Computed values

orthorhombic Ba₂Ta₂O₇ in Cmcm, No. 63, Cs_Ba center (12-fold site), 1-in-8 replacement by DFT-r2SCAN → net spin moment of the cell 0.997 μB, largest spin moment on one atom 0.078 μB
CuC2N3 in Cmcm, Ir substituting for Cu, 1 in 6 by rVV10 → net spin moment of the cell 1.994 μB, largest spin moment on one atom 0.838 μB
Fr3TeSe in P3, neutral Fr vacancy (site 2 of 2), 30-atom cell by DFT-HSE06 (remark: doubtful) → net spin moment of the cell 1 μB
HfZr4Co5 in P4/mmm, Sc substituting for Zr (site 1 of 2), 1 in 16 by DFT-r2SCAN (remark: doubtful) → net spin moment of the cell 18.69 μB, largest spin moment on one atom 1.469 μB
triclinic CaCuW₂O₈ in P-1, No. 2, Cu_W⁰ center, periodic cell with 36 atoms by DFT-r2SCAN → net spin moment of the cell 4 μB, largest spin moment on one atom 0.828 μB
monoclinic Ni₃Se₄O₁₀Cl₂ in C2/m, No. 12, Fe_Ni center (site 1 of 2), Fe doping level: 11.1% by r2SCAN+rVV10 (remark: not the ground state) → net spin moment of the cell 20 μB, largest spin moment on one atom 3.557 μB
MgMoN2 in P63/mmc, Gd substituting for Mo, 1 in 8 by DFT-r2SCAN (remark: doubtful) → net spin moment of the cell 4.872 μB, largest spin moment on one atom 6.603 μB
rhombohedral Mn₂Cr₃FeO₈ in R-3m, No. 166, v_O⁰ center (next to 3 Cr and 1 Mn), periodic cell with 28 atoms by r2SCAN+rVV10 → net spin moment of the cell 8 μB, largest spin moment on one atom 4.144 μB
MnBi2Te4 in P-1, Pb substituting for Bi (6-fold site), 1 in 8 by DFT-PBEsol (remark: not the ground state) → net spin moment of the cell 19 μB, largest spin moment on one atom 4.151 μB
Cs2Ag2ZrS3Se in P1, Bi substituting for S (site 1 of 3), 1 in 12 by DFT-PBEsol → net spin moment of the cell 1 μB, largest spin moment on one atom 0.271 μB
SiS2-type BeBr₂, Se_Br center, Se doping level: 12.5% by r2SCAN+D3(BJ) → net spin moment of the cell 1 μB, largest spin moment on one atom 0.511 μB
tetragonal Sr₂SnO₄ in P4₂/ncm, No. 138, Ge_O center (site 1 of 3), 1-in-16 replacement by SCAN+rVV10 (remark: doubtful: the moment doesn't fit the electron count, so bands are partly filled on this k-mesh) → net spin moment of the cell 1.125 μB, largest spin moment on one atom 0.369 μB
orthorhombic Ag₂GeS₃ in Cmc2₁, No. 36, Re_Ge center, Re doping level: 25% by DFT-PBEsol → net spin moment of the cell 0.926 μB, largest spin moment on one atom 0.399 μB
TlCuMnSe2 in I-4m2, Bi substituting for Mn, 1 in 5 by DFT (LDA) (remark: not the ground state) → net spin moment of the cell 19 μB, largest spin moment on one atom 4.142 μB
CsKNa2Te2 in C2/m, Hg substituting for Na, 1 in 8 by DD-r2SCANH (remark: doubtful) → net spin moment of the cell 0.500 μB, largest spin moment on one atom 0.109 μB
trigonal In₃Ga₃As₂Sb₄ in P3m1, No. 156, Cd_In center (site 1 of 3), 1-in-9 replacement by MS1 (remark: doubtful) → net spin moment of the cell 0.333 μB, largest spin moment on one atom 0.036 μB